DFT results

Within HSE06, a chlorine–calcium defect pair (Cl_O–Ca_Ga) in beta-Ga2O3 (charge +1, spin 1/2, on the O site with 3 Ga at a mean 1.91 Å and the Ga site with 6 O at a mean 2.00 Å, about C1 symmetry, nucleus: Ga with 6 O at 1.92 to 2.07 Å, 2.07 Å from the atom with the most spin) (remark: the isotropic part lacks core polarization) is found to have a Fermi contact term for ⁶⁹Ga of -46.2 MHz and an axial hyperfine coupling constant b of ⁶⁹Ga (with A∥ = a + 2b) of -0.60 MHz.
Rhodium in an interstitial position in wurtzite GaN (charge 0, spin 1/2, about C1 symmetry, nucleus: Ga with 4 N at 1.91 to 2.04 Å and 1 Rh at 2.50 Å, 2.5 Å from the atom with the most spin) was studied in DD-PBE0 on HSE06 geometries (remark: the isotropic part lacks core polarization), where its Fermi contact term for ⁶⁹Ga equals -42.5 MHz and its axial hyperfine coupling constant b of ⁶⁹Ga (with A∥ = a + 2b) equals 4.07 MHz.